Computed values

formula	symmetry	system	method	remark	result
alpha-alumina	R3̄c	Kᵢ migration, path: the lowest for long-range travel within one plane, charge +1	HSE06	a rival form or path lies close; not checked against measurements	lowest eigenvalue of the saddle-point elastic dipole tensor relative to the orientation-averaged ground state (positive for lattice expansion) -13.9 eV; intermediate principal value of the saddle-point elastic dipole tensor relative to the orientation-averaged ground state (positive = expansive) -5.3 eV; maximum eigenvalue of the elastic dipole difference P_saddle − ⟨P_gs⟩, with ⟨ ⟩ the average over orientations (positive = expansive) 11.8 eV
hafnium silicate (HfSiO₄)	I4₁/amd	vacant silicon site, charge 0, spin 1, about C1 symmetry, nucleus: O with 1 Si at 1.64 Å and 2 Hf at 2.14 to 2.24 Å, 2.67 Å from the atom with the most spin	r²SCAN on HSE06 geometries	a lower, rearranged state exists; the state is in doubt	oxygen-17 quadrupole coupling constant (QCC) -2.25 MHz; atomic spin population (Voronoi partitioning) 0.021 electrons
aqueous half-reaction [CeCl(H2O)7]³⁺ + e⁻ ⇌ [CeCl(H2O)7]²⁺	-	-	r²SCAN-D4/SMD//B3LYP-D4 with no outer waters and a literature proton hydration energy	the same calculation in ωB97M-V/SMD missed its lab check; the method's mean absolute error on like measurements is 0.26 V; Ce's f orbital was held fixed, which can move it by several kJ/mol	E°_red (vs. SHE) 1.51 V
bare β-Si3N4(0001)	-	C atom (in CH3; bonded to 3 H, and to Si of the surface; one of 2 alike) of reacted AlMe2Cl (split into Al (on N), 2 × CH3 (on Si) and Cl (on Si)), coverage 0.67 per nm²	HSE06 ΔSCF on r²SCAN+rVV10 geometries	not checked against measurements; the surface is metastable, as it has a lower form; other products may be lower	C 1s XPS chemical shift vs. gas-phase Al(CH3)2Cl (its C bonded to 3 H and Al) -0.55 eV
SiBr₂ on Si-terminated Mo₅Si₃(110)	-	-	detailed balance with unit sticking on r²SCAN+rVV10//rev-vdW-DF2	the same calculation in rev-vdW-DF2 missed its lab check on binding energies	log10(k_d/s⁻¹) for desorption at 200 °C -13.4; log10(k_d/s⁻¹) for desorption at 300 °C -8.2; log10(k_d/s⁻¹) for desorption at 400 °C -4.5
L12 scandium trialuminide	-	iron-for-aluminum substitution	PBEsol	not checked against measurements	strain derivative of the defect formation energy for uniaxial stress along [100] (tensile strain positive), maximum over defect orientations 20 meV/%
the reaction Ta(CH3)3Cl* → Ta(CH3)2Cl* + CH3* on N-terminated ε-TaN(10-11)	-	-	harmonic transition-state theory on optB88-vdW//rev-vdW-DF2	the same calculation in rev-vdW-DF2 missed its lab check on barriers	decadic logarithm of the forward rate coefficient in s⁻¹ at 200 °C 7.6; decadic logarithm of the forward rate coefficient in s⁻¹ at 300 °C 8.5; decadic logarithm of the forward rate coefficient in s⁻¹ at 400 °C 9.2; log10 of the reverse rate constant in s⁻¹ at 300 °C, per site at unit coverages 3.6
indium zinc oxide (amorphous, 5 In per 1 Zn)	-	In atom (bonded to 5 O at 2.11 to 2.17 Å), quenched, defect-free, sample ID 2	LAK on r²SCAN geometries	such values missed their lab check, which had only other elements; a learned potential made the glass	¹¹⁵In NQCC (C_Q) -164 MHz
two-atom system of uncharged Ag and Lu in free space	-	lowest-energy state found, classical scattering from the repulsive branch, Ag incident on Lu at rest, as a function of laboratory energy	scalar-relativistic r²SCAN	not checked against measurements	S_n at 162 eV 380 eV Å²; S_n at 485 eV 748 eV Å²; S_n at 1617 eV 1470 eV Å²; S_n at 4850 eV 2510 eV Å²
gaseous TaI5	-	name: tantalum pentaiodide	binary-encounter-Bethe (BEB) theory on Hartree-Fock orbitals with an ωB97M-V threshold	not checked against measurements; its ionization threshold is unsure; Hartree-Fock's electronic state may differ from DFT's	total electron-impact ionization cross section Q_ion(70 eV) 29.1 Å²; total electron-impact ionization cross section Q_ion(100 eV) 26.6 Å²; total electron-impact ionization cross section Q_ion(200 eV) 19.4 Å²; total electron-impact ionization cross section Q_ion(500 eV) 10.6 Å²; total electron-impact ionization cross section Q_ion(1000 eV) 6.28 Å²
bare AlN(10-10)	-	surface N atom (bonded to 3 Al, and to Al of the adsorbate; level with the adsorbate-free surface's top heavy atom; one of 2 alike) beside reacted AlMe3 (split into C2H6Al (on Al and N) and CH3 (on Al)), coverage 1.08 per nm²	r²SCAN+rVV10	other products may be lower	shortest N–Al bond 1.85 Å; longest N–Al bond length 1.89 Å; substrate–adsorbate bond distance d(N–Al) 1.92 Å
antipolar Pbca Hf₀.₅Zr₀.₅O₂ co-doped with 3.12% Ga and 3.12% Sc on the cation sublattice and charge-compensated by 1.56% vacancies on the O sublattice	-	zero stress, one Hf₁₅Zr₁₅GaScO₆₃ special quasirandom structure (SQS)	r²SCAN+rVV10	-	average Bader charge per Ga atom 2.00 e; average Bader charge per Hf atom 2.73 e; average Bader charge per Zr atom 2.68 e; average Bader charge per Sc atom 2.14 e; average Bader charge per O atom -1.35 e
otherwise clean Si(001)-2×1	-	reaction H* + H* → H2(g) (recombinative desorption) at neighbouring atoms of two dimers in one row (Si-H and C-H), 2.36 nm² cell	rev-vdW-DF2//r²SCAN+rVV10	r2SCAN+rVV10 missed its lab check on barriers; a state with two lone dangling bonds may have a lower, spin-polarized form	E_a 2.47 eV; backward barrier from the adsorbed products 0.91 eV
Hf in place of one Rh atom 4.0 Å below the Rh(110) surface	-	-	RPBE on rescaled rev-vdW-DF2 geometries	the same calculation in rev-vdW-DF2 missed its lab check on pure metals	substitutional formation energy E_form (Hf supplied by solid hafnium, Rh removed to solid rhodium) -2.59 eV; impurity segregation energy, E(this site) − E(same site type 5.2 Å deep) -0.14 eV
amorphous 3:1:1 indium-gallium-zinc oxide	-	Zn atom (bonded to 4 O; to 5 O without the defect; 2.57 Å from the defect) at an O vacancy holding one H (charge -1; as H on metal; the missing O was bonded to 2 In and 1 Zn; nearest metals In at 1.6 Å, In at 2.1 Å, In at 2.2 Å, Zn at 2.6 Å and Zn at 3.1 Å)	HSE06 on r²SCAN geometries	such values missed their lab check; a learned potential made the glass; it may ionize in a larger cell; metals trap two of the electrons, and in HSE06 such forms are almost never as stable as charge +1; the sign means little, as η is near 1	⁶⁷Zn quadrupole coupling constant (C_Q) -24.6 MHz
CCC adsorbed on Si-terminated t-WSi₂(112)	-	-	r²SCAN+rVV10//rev-vdW-DF2	the same calculation in rev-vdW-DF2 missed its lab check; the surface itself rearranges	E_form using CH₄ gas and H₂ gas as references 5.66 eV
Ga₂O₃ (amorphous)	-	O atom (neighbours Ga at 1.82 Å (which has 4 O), Ga at 1.84 Å (4 O), Ga at 2.04 Å (4 O); 2.53 Å from the defect) at an O vacancy holding two H (charge 0; as two H on metals; the missing O was bonded to 3 Ga; nearest metals Ga at 1.8 Å, Ga at 1.8 Å, Ga at 2.5 Å, Ga at 3.1 Å and Ga at 3.5 Å)	r²SCAN ΔSCF	not checked against measurements; a learned potential made the glass	XPS chemical shift ΔE_b of the O 1s level relative to its mean in the defect-free film -0.59 eV
bare Au(111)	-	ordered monolayer of the thiol C12H10S (R-SH → RS* + ½ H2, R = biphenyl-4-yl), 4.58 molecules per nm², 2 per cell	rev-vdW-DF2	this kind of calculation missed its lab check; without the metal adatoms that real thiolates bind; such tilts were far too large; without the herringbone reconstruction	average tail tilt angle from the surface normal 28 deg
interstitial N at the Σ3 (112)[11̄0] symmetric tilt grain boundary in CsCl-type RuAl	-	2.29 solute atoms/nm²	PBEsol + Landauer transport	the same calculation in r2SCAN missed its lab check on pure metals' clean boundaries	RA_doped − RA_clean 0.281 fΩ m²; resistance–area product (RA) 0.902 fΩ m²; electron reflection coefficient R (mean) 55.2 %; conductance per area from the Landauer formula 0.6119 ×10¹⁵ S/m²
adsorbate-free Ge(100) with p(2×2) dimer buckling	-	reaction SnCl4 → SnCl3* + Cl*, 1.28 nm² supercell, gas pressure 10 Pa	transition-state theory on optB88-vdW//r²SCAN+rVV10	r2SCAN+rVV10 missed its lab check on sticking probabilities; a lower path may exist; an upper limit; no saddle was found; with estimated vibrations	common logarithm of the net per-site reaction rate in s⁻¹ at 150 °C, competition from other reactions ignored 4.2; common logarithm of the net per-site reaction rate in s⁻¹ at 250 °C, competition from other reactions ignored 4.2; common logarithm of the net per-site reaction rate in s⁻¹ at 350 °C, competition from other reactions ignored 4.1; common logarithm of the net per-site reaction rate in s⁻¹ at 450 °C, competition from other reactions ignored 4.1
GaN	P63mc	slip by 1/3[1-100] on (0001), in the glide set, under 2% compressive biaxial strain in the plane	PBEsol on r²SCAN geometries	not checked against measurements	unstable SFE with out-of-plane relaxation only 2023 mJ/m²; GSFE at full slip (normal relaxation only) 38.9 mJ/m²
surface-hydroxylated (1̄11)-oriented monoclinic HfO₂ carrying 2.3 terminally bound and 2.3 bridged OH per nm²	-	reaction Hf(NMe2)4 → Hf(NMe2)3* + NMe2* (with further changes of bonds; Hf(NMe2)4 = tetrakis(dimethylamido)hafnium), supercell area of 1.31 nm²	r²SCAN+rVV10	-	Bader atomic charge of the O atom taking part in the reaction, at the transition state -1.31 e; Bader atomic charge of the N atom taking part in the reaction, at the transition state -1.24 e
Al_2 on H-terminated Si(100)-(2×1), one H per dimer atom	-	lowest-energy structure found, surface reactions included	rev-vdW-DF2	the same calculation in r2SCAN+rVV10 missed its lab check; it reacts with the surface, and a lower structure may well be missing	E_b/n relative to isolated adatoms (positive = attractive) 0.72 eV; E_f/atom, referenced to the bulk metal 1.43 eV; energy released per atom on forming the adsorbed cluster from free gas-phase atoms (positive if exothermic) 1.92 eV
*CH₃N(CH₂)CH₂CN(CH₃)CH₃ → *CH₃N(CH)CH₂CN(CH₃)CH₃ + *H over Co(0001)	-	-	harmonic transition-state theory on r²SCAN+rVV10//rev-vdW-DF2	the same calculation in rev-vdW-DF2 missed its lab check on barriers	decadic logarithm of the forward rate coefficient in s⁻¹ at 200 °C 8.5; decadic logarithm of the forward rate coefficient in s⁻¹ at 300 °C 9.2; decadic logarithm of the forward rate coefficient in s⁻¹ at 400 °C 9.8; log10 of the reverse rate constant in s⁻¹ at 300 °C, per site at unit coverages 7.4